First-principles data

Task: estimate the DFT-LDA result for TaNSe (P21/c).
Answer: ΔEf -0.93 eV atom⁻¹

Q: What does DFT (PBE) give for Bi substituting for Ti in HfTiO4 (P21212) (1 in 4)?
A: The unit-cell parameter a is 4.830 angstrom, the unit cell dimension b is 5.187 angstrom, the c is 5.750 angstrom, the mean dopant-site bond length (CN = 6) is 2.234 angstrom and the relative change in volume per atom is 4.848 %.

Q: What does r2SCAN meta-GGA give for SnTiW2S8 (C2/m)?
A: The mean Sn–neighbor distance (6 nearest neighbors) is 2.632 angstrom and the mean Ti–neighbor distance (6 nearest neighbors) is 2.438 angstrom.

When InS (Pnnm) is measured, the formation enthalpy is -138.1 kJ/mol (298.15 K).
Task: estimate the PET-MAD-S 1.6+D3(BJ) (machine-learned potential) result for InS (R3m).
Answer: ΔEf -0.76 eV atom⁻¹

Q: What does r2SCAN meta-GGA give for a (010)-oriented surface of Nb2TaCN2 (Immm) (film thickness 8.8 Å)?
A: The work function Φ is 3.14 eV.

Experiment gives SiO2 (amorphous) an ionisation energy of 9.4 eV.
Q: What does DFT (PBEsol) give for a (010)-oriented surface of SiO2 (Pna21) (film thickness 10.7 Å)?
A: The ionization energy is 8.11 eV.

Task: estimate the DFT (PBEsol) result for C substituting for N in In2NP (R3m) (1 in 7).
Answer: electronic density of states near the Fermi level (within about 0.4 eV) 0.140 states/eV per atom

Task: estimate the rev-vdW-DF2 result for WMo3Te2S6 (Pm).
Answer: ρ_calc 6.403 g/cm³, mean nearest-neighbour distance 2.461 angstrom, unit-cell parameter a 5.603 angstrom, unit cell dimension b 3.261 angstrom, c 13.05 angstrom and β (conventional cell) 90.09 deg

Q: What does RPBE give for a neutral S vacancy (6-fold site) in a sheet of Ta2LiS4 (28-atom supercell, elemental reference states) (remark: doubtful: it includes the strain energy of another functional's geometry)?
A: The E_f is 3.54 eV.

Task: estimate the PBE+D3(BJ) result for a nanosheet of WSeTe (P-3m1) (2 ML) (remark: doubtful).
Answer: conduction band minimum below the vacuum level 4.43 eV

Q: What does AM05 give for a sheet of CdTiBr3Cl3 (remark: doubtful: the cell and its end members may not have kept one structure)?
A: The mixing enthalpy ΔH_mix with respect to CdTiCl6 and CdTiBr6 in the same 2D structure is -3.502 meV/atom.

Measurements on TiCdO3 (R-3) find a = 5.248, c = 14.906 Å (ilmenite, low-temperature form) and a density of 5.8 g/cm³ (ilmenite).
Task: estimate the DFT (PBEsol) result for ilmenite TiCdO3.
Answer: unit-cell parameter a 5.231 angstrom, c 14.80 angstrom, ρ_calc 5.915 g/cm³, mean nearest-neighbour distance 1.945 angstrom and min. internuclear distance 1.879 angstrom